First-principles data

Formula; Space group; System; Theory; Remark; Result
ordered Hf0.5Zr0.5O2; P-1, No. 2; titanium interstitial, alloy with ordered site occupancies; hybrid DFT (HSE06); -; r_min(Ti–O), charge state q = -2 2.05 Å
La/P co-substituted Pca2₁ HfO2 (La on 3.12% of cation sites, P on 3.12% of cation sites); -; fully relaxed, single Hf30LaPO64 SQS; DFT-PBEsol; not checked against measurements; "VRH bulk modulus 200 GPa; shear modulus (Voigt–Reuss–Hill average) 97 GPa"
α-cristobalite SiO2(101) with 4.9 single silanols per nm²; -; band of the umbrella of CH3 bonded to Si (2 modes per cell) at the reacting site after the step O-H* + SiMe3(OEt) → O-SiMe2(OEt)* + CH4, 1.6 nm² cell; DFT-PBEsol; "such values missed their lab check in r2SCAN+rVV10; the product may have lower forms"; harmonic vibrational frequency (intensity-weighted average) 1222 cm⁻¹
monoclinic HfO2; P21/c; S on O's site next to a vacancy of Hf, charge -1, spin 1/2, on the O site with 3 Hf at a mean 2.08 Å, about C1 symmetry, nucleus: Hf with 6 O at 1.96 to 2.24 Å and 1 S at 2.77 Å, 2.77 Å from the atom with the most spin; DD-PBE0 on HSE06 geometries; "this charge is never the stable one; the isotropic part lacks core polarization"; "¹⁷⁷Hf Fermi contact hyperfine interaction 4.33 MHz; ¹⁷⁷Hf dipolar HFC A_dip (A∥ = A_iso + 2A_dip) 0.56 MHz"
metathesis reaction SiBr4 + SiH2I2 → SiBr3I + SiH2BrI in the gas phase; -; -; ωB97X-D3(BJ); -; "ΔS_rxn at 298 K and 1 bar 17.0 J/(mol K); ΔZPVE from reactants to products 0.2 kJ/mol"
non-crystalline In–Ga–Zn oxide with [In]:[Ga]:[Zn] = 3:2:1; -; "Ga atom (bonded to 5 O; 3.81 Å from the defect) at interstitial H (charge -1; as H on metal; nearest metals Zn at 1.7 Å, In at 1.8 Å, In at 2.6 Å, In at 3.3 Å and Ga at 3.7 Å)"; DFT (r2SCAN); "not checked against measurements; a learned potential made the glass; usually not the lowest form at this charge; without the cell's charged background, about 0.2 eV higher per unit of positive charge; with the core hole its sign may differ"; "Ga 1s BE shift (initial state only) vs. mean Ga BE of the defect-free film -0.30 eV; Ga 1s binding energy shift in the initial-state approximation, relative to the same atom without the defect 0.00 eV"
clean GaAs(110); -; C atom (bonded to H and 2 C, and to Ga of the surface) of intact adsorbed MgCp2, at a coverage of 0.74/nm²; HSE06 ΔSCF on r2SCAN+rVV10 geometries; "its lab check passed, but had no case like this; partly dissociated, with a bond stretched by over 18%"; BE(C 1s) relative to E_vac of the surface prior to adsorption (single-line experimental calibration) 289.00 eV
β-Ga2O3; C2/m, No. 12; pair made of germanium substituting for gallium and zinc substituting for gallium, lowest-energy structure taken separately for each charge; DD-r2SCAN; "the pair may not be bound; not checked against measurements"; "relaxation volume for q = +2, E_F at the VBM 4.6 Å³; relaxation volume in charge state +2 with the Fermi level at the conduction band minimum 19.0 Å³"
4H-SiC; P63mc; N on C's site next to Sc on Si's site, 4H polytype, charge 0, on the C site with 4 Si at 1.88 to 1.90 Å and the Si site with 4 C at 1.88 to 1.89 Å; DFT (r2SCAN); -; "⟨q_Bader⟩ over 2 C atoms at 3.8 Å from the defect centre -2.74 e; Bader charge of one Si atom 4.7 Å from the defect center 2.71 e"
Ir(111) (clean surface); -; W atom (bonded to O and 4 Cl, and to 2 Ir of the surface) of intact adsorbed WOCl4, at a coverage of 0.98/nm²; r2SCAN on r2SCAN+rVV10 geometries; "partly dissociated, with a bond stretched by over 18%; at best metastable, as a reacted form is lower"; "W Bader charge (ground state) 2.09 e; atoms-in-molecules (AIM) charge on W with the core vacancy present and its charge counted 1.63 e; change in adsorbate Bader electron population from the ground state to the core-hole state (overestimates electron transfer) 1.19"
amorphous In-Ga-Zn oxide (In:Ga:Zn = 1:3:6); -; "Zn atom (bonded to 3 O; to 4 O without the defect; 1.78 Å from the defect) at an O vacancy (charge 0; the missing O was bonded to 1 Ga and 3 Zn; nearest metals Ga at 1.6 Å, Zn at 1.7 Å, Zn at 1.8 Å, Zn at 2.7 Å and Zn at 3.0 Å)"; LAK on r2SCAN geometries; "such values missed their lab check; a learned potential made the glass"; C_Q(⁶⁷Zn) -20.3 MHz
GaF3(01-12) at its sixfold site; -; reaction Ga* + 3 F* + SiBr4(g) → Ga vacancy + GaF2Br(g) + SiFBr3(g) at a top Ga atom (originally bonded to 6 F), 2.01 nm² cell; r2SCAN+rVV10; this method missed its lab check on which materials etch; overall reaction energy per removed atom 3.55 eV
arsenic dangling bond with three Ga neighbours plus an added Cl atom, near the interface of a HfO2 on GaAs(110) stack; -; 1.1 Å into the GaAs from interface 2, lower (110) face of GaAs against HfO2; hybrid DFT (HSE06); "one site in one model; the passivant doesn't stay bonded at the defect; the defect moves or rebonds away from this site; its depth differs with its charge; this method missed its lab check"; isotropic HFCC (75As) of the atom with the largest spin population, charge state -1 188.7 MHz
the aqueous cleavage of the Ti-N bond of Ti(OH)3-NHTi(OH)3 (a cluster model of the oxidised surface of a nitride of Ti) by H2O2 (keeping its O-O bond); -; 3 further explicit waters, etchant at 1 mol/L, a path on which the metal first binds the new group; ωB97M-V/C-PCM//B3LYP-D4; "this method missed its lab check; the metal has fewer neighbors than in many solids, so may react far more easily than its film; the metal may hold too few waters; ωB97M-V's barriers on metals are below measured ones; forms with a further bridge, which can be much lower, were left out"; "ΔG‡ at 25 °C (maximum rise in G from the reactants or any prior minimum) 23.0 kJ/mol; base-10 logarithm of the per-bond Eyring rate in s⁻¹ at 25 °C and an etchant concentration of 1 mol L⁻¹ 8.8"
clean GaN(10-10); -; "Al atom (in CH3Al; bonded to C, and to 2 N and Ga of the surface) of reacted AlMe3 (split into CH3Al (on Ga and N) and 2 × CH3 (on Ga)), at a coverage of 1.01/nm²"; PBEsol ΔSCF on r2SCAN+rVV10 geometries; "its lab check passed, but had no case like this; its calibration, in a metal, may not carry over; other products may be lower"; BE(Al 2p3/2) relative to E_vac of the surface prior to adsorption (single-line experimental calibration) 79.12 eV
antipolar orthorhombic (Pbca) ZrO2 with Mg on 3.12% of the cation sites and Mo on 3.12% of the cation sites; -; stress-free, one quasi-random Zr30MgMoO64 cell; DFT-PBEsol; not checked against measurements; "smallest of the three pseudocubic lattice parameters 5.013 Å; second-longest pseudocubic lattice parameter 5.066 Å; largest of the three pseudocubic cell lengths 5.236 Å"
post-reaction complex of the ligand exchange PtCl2(CO)2 + Ga(CH3)3 → Pt(CH3)Cl(CO)2 + Ga(CH3)2Cl in the gas phase; -; singlet spin state; ωB97X-D3(BJ); -; "Ga-Cl internuclear distance for the bond formed in going from reactants to products 2.24 Å; MBO(Ga–Cl) for the bond formed during the reaction 0.81"
the reaction Pt(acac)* + O* → Pt(CH3C(O)CHC(CH2)O)* + OH* on Pt(111); -; acac: acetylacetonate; harmonic transition-state theory on rev-vdW-DF2; "this method missed its lab check on barriers; the barrier may be too low, as DFT didn't follow the whole path"; "200 °C forward rate constant per site at unit coverages, log10(k/s⁻¹) 1.2; 300 °C forward rate constant per site at unit coverages, log10(k/s⁻¹) 2.9; 400 °C forward rate constant per site at unit coverages, log10(k/s⁻¹) 4.1; log10 of the reverse rate constant in s⁻¹ at 300 °C, per site at unit coverages 2.5"
Ti(CH2)Cl3 adsorbed on Ti5Si3(0001) exposing both Si and Ti atoms; -; -; r2SCAN+rVV10//rev-vdW-DF2; "the same calculation in rev-vdW-DF2 missed its lab check; run without spin, with rev-vdW-DF2's change with spin added; the program warned about an electronic state"; ΔE_f [Ti(s), CH4(g), HCl(g), H2(g) reference] -6.01 eV
a-GaZnO (Ga:Zn = 1:5); -; "Zn atom (bonded to 4 O; 3.01 Å from the defect) at an O vacancy (charge +2; the missing O was bonded to 1 Ga and 3 Zn; nearest metals Zn at 2.0 Å, Zn at 2.4 Å, Zn at 2.6 Å, Ga at 2.6 Å and Zn at 3.0 Å)"; DFT (r2SCAN); "such values missed their lab check; a learned potential made the glass"; "C_Q(⁶⁷Zn) -24.2 MHz; η (EFG) 0.39"
Mo3Si; Pm-3n; Cr3Si-type structure, in shear on (011) along [100], other stresses relaxed; RPBE; -; "true (Cauchy) shear stress when sheared by 21% 19.0 GPa; true (Cauchy) shear stress when sheared by 24.5% 20.4 GPa"
Ni(CH2CHCH2)2* dissociation to Ni(CH2CHCH2)* and CH2CHCH2* on Ni–Si-terminated NiSi(111) with an adlayer of 7.8 Ni atoms nm⁻²; -; 1.16 nm² surface supercell; r2SCAN+rVV10//rev-vdW-DF2; "the same calculation in rev-vdW-DF2 missed its lab check on clean surfaces' barriers; the barrier may be far too high, as the path may not begin at the reactant's lowest pose; it binds differently on the clean surface"; ΔE_TS relative to the clean surface (gas-phase reference for both) -1.10 eV
gaseous NHEt; -; name: ethylaminyl radical; G0W0@ωB97X-D3(BJ)//ωB97X-D3(BJ); not checked against measurements; "binding energy of occupied level 7, counted from the highest, with levels of like energy grouped 15.9 eV; binding energy of occupied level 8, counted from the highest, with levels of like energy grouped 16.4 eV; binding energy of occupied level 9, counted from the highest, with levels of like energy grouped 16.6 eV; binding energy of occupied level 10, counted from the highest, with levels of like energy grouped 20.1 eV; binding energy of occupied level 11, counted from the highest, with levels of like energy grouped 23.7 eV; binding energy of occupied level 12, counted from the highest, with levels of like energy grouped 27.1 eV"
monoclinic ZrO2; P2_1/c, No. 14; pair made of chlorine substituting for oxygen and yttrium substituting for zirconium, charge -1, spin 1/2, on the O site with 3 Zr at a mean 2.09 Å, about C1 symmetry, nucleus: Zr with 7 O at 2.06 to 2.29 Å, 3.11 Å from the atom with the most spin; DD-PBE0 on HSE06 geometries; "hardly checked against measurements for such a metal; much of the isotropic part may be the PAW potential's error; the isotropic part is numerically unsure by about 3 MHz; the orbital term is left out, and may be large; the isotropic part lacks core polarization"; ⁹¹Zr Fermi contact term A_iso 31.5 MHz
a-C:H with a hydrogen content of 36 at.% (simulation cell C96H54); -; reaction C=C + HBr → C(Br)-CH of one molecule with one C=C bond, at one 1.34 Å bond picked for a low transition state, with the attacked C bonded to 3 C, and the double bond's other C to 1 H and 2 C at angles of 119° and 126° to the bond; r2SCAN on r2SCAN+rVV10 geometries; "barely checked against measurements; the glass is a bond-switching model; probably about 0.2 eV too low, to judge by coupled cluster on molecules"; transition state energy E_TS (referenced to the free gas and pristine glass) 0.81 eV
C diffusion into the Si-terminated MnP-type RhSi(011) surface; -; b < a < c, C coverage 1.3 nm⁻², from the lowest-energy adsorption site to the lowest-energy site at depth ≤ 2.15 Å; RPBE on rescaled rev-vdW-DF2 geometries; "not checked against measurements; a lower route may have been missed"; E_a (overall, without ZPE) 1.65 eV
H absorbed interstitially beneath the Si-terminated (10-11) surface of hexagonal MoSi2; -; most favorable subsurface site in the 2.15–4.3 Å depth range for the most weakly adsorbed atom at a coverage of 9.8 H atoms per nm² (7 per supercell), the rest left on the surface; RPBE on rescaled rev-vdW-DF2 geometries; the same calculation in rev-vdW-DF2 missed its lab check on pure metals; energy relative to adsorbed H 1.31 eV
bare Ru(0001); -; one impact of a neutral 25 eV F atom, incident along the normal, on a line that passes 0.77 Å from Ru at the top and 1.30 Å from Ru 2.0 Å below the top, slab at 0 K, depths below the host's highest atom, negative above it; r2SCAN molecular dynamics; one trajectory, not a mean; "total kinetic energy of the slab atoms after 28.3 fs 7.21 eV; total kinetic energy of the slab atoms after 33 fs 5.58 eV; total kinetic energy of the slab atoms after 37.6 fs 4.40 eV; total kinetic energy of the slab atoms after 46.8 fs 4.55 eV; total kinetic energy of the slab atoms after 51.6 fs 4.81 eV; total kinetic energy of the slab atoms after 92.7 fs 3.20 eV"
reaction RhCp(CO)2* → RhCp(CO)* + CO* on Rh(100); -; -; RPBE//rev-vdW-DF2; -; saddle-point energy with respect to the gaseous reactant -1.52 eV
orthorhombic Ta3N5; -; selenium substituting for nitrogen, 8f Wyckoff site, 3 Ta neighbours, mean distance 2.01 Å; DD-RSH-CAM; "a further charge may be stable; this method missed its lab check"; "upper limit of the stable charge-state range 5 e; lowest stable defect charge state 0.00 e"
a-InZnO (In:Zn = 5:1); -; Zn atom (bonded to 4 O at 1.91 to 2.04 Å), quenched, defect-free, sample ID 4; HSE06 on r2SCAN geometries; "such values missed their lab check; a learned potential made the glass"; C_Q(⁶⁷Zn) 29.4 MHz
In-for-Mo substitution in amorphous MoN; -; average over sites; RPBE on r2SCAN geometries; "not checked against measurements; a learned potential made the glass; only 2 sites gave a value; sites were chosen for an easy hop of the host's atom"; vacancy binding energy, E_b, with a neighbouring Mo vacancy (positive if attractive) 1.09 eV